Within DFT-r2SCAN, Te at the In position in thortveitite-type In₂Ge₂O₇ [C2/m] (1 in 8) is found to have a cell length a of 6.783 Å, a b of 8.830 Å, a lattice parameter c of 4.915 Å, a mean distance between the dopant and its 6 nearest neighbours of 2.220 Å and a ΔV_atom/V_atom of 1.049 %.

Within DFT-r2SCAN, Zn at the Fe position in Fe1 Hf2 Ir1 [P4/mmm] (1 in 8) is found to have a cell length a of 4.553 Å, a lattice parameter c of 3.245 Å, a mean distance between the dopant and its 8 nearest neighbours of 2.838 Å and a ΔV_atom/V_atom of 0.768 %.

Co1 Nb2 Ni3 [P6₃/mmc] was studied in DFT-PBEsol, where its cell length a equals 4.718 Å, its lattice parameter c equals 7.753 Å, its density equals 9.351 g/cc, its average nearest-neighbor distance equals 2.484 Å and its shortest interatomic distance equals 2.344 Å.

Within DFT-r2SCAN, C2 Cu1 N1 Zr4 [R3̄m] is found to have a cell length a of 3.317 Å and a lattice parameter c of 35.75 Å.

Fe at the Ru position (site 4 of 4) in Co1 Ru7 [P6̄m2] (14.3% Fe) was studied in DFT-PBEsol, where its cell length a equals 2.665 Å, its lattice parameter c equals 16.55 Å, its mean distance between the dopant and its 12 nearest neighbours equals 2.573 Å and its ΔV_atom/V_atom equals -2.138 %.

Within DFT-r2SCAN, Al3 As1 Ga1 Sb3 [R3m] is found to have a cell length a of 8.554 Å and a lattice parameter c of 10.48 Å.

eta2-AlCu was studied in DFT-r2SCAN, where its cell length a equals 11.97 Å, its b equals 4.067 Å and its lattice parameter c equals 6.853 Å.

Cd4 Mg1 Se1 Te4 [Cm] was studied in DFT-HSE06, where its cell length a equals 15.14 Å, its b equals 4.572 Å, its lattice parameter c equals 11.18 Å, its density equals 5.246 g/cc, its average nearest-neighbor distance equals 2.754 Å and its conventional unit-cell parameter β equals 119.6 °.